{"formula": "Sc2SSe2", "sg": "C2/m", "xc": "r²SCAN", "a [Å]": 6.529, "cell length b [Å]": 11.46, "cell length c [Å]": 6.492, "calculated density [g/cc]": 4.005, "mean nearest-neighbour distance [Å]": 2.622, "∠(a, c) of the conventional cell [degrees]": 107.2}
{"formula": "monoclinic TaNb2Ru8Co", "sg": "Cm, monoclinic", "case": "ε_biax = -1% in the (001) plane", "xc": "r²SCAN", "a [Å]": 9.334, "cell length b [Å]": 5.396, "cell length c [Å]": 6.713, "calculated density [g/cc]": 12.12, "mean nearest-neighbour distance [Å]": 2.683, "shortest Ru–neighbor distance in the first coordination shell [Å]": 2.669}
{"formula": "VFe2C", "sg": "Pna21", "case": "-2.25% uniaxial strain along [100]", "xc": "PBEsol", "a [Å]": 4.899, "cell length b [Å]": 4.498, "cell length c [Å]": 6.679, "calculated density [g/cc]": 7.883, "mean nearest-neighbour distance [Å]": 1.965, "shortest C–neighbor distance in the first coordination shell [Å]": 1.914}
{"formula": "C7H6FN3O4S2", "sg": "P1", "case": "+1.2% biaxial strain in the (001) plane", "xc": "HSE06+D3", "a [Å]": 4.916, "cell length b [Å]": 6.290, "cell length c [Å]": 8.816, "calculated density [g/cc]": 1.792, "mean nearest-neighbour distance [Å]": 1.228, "shortest N–neighbor distance in the first coordination shell [Å]": 1.015}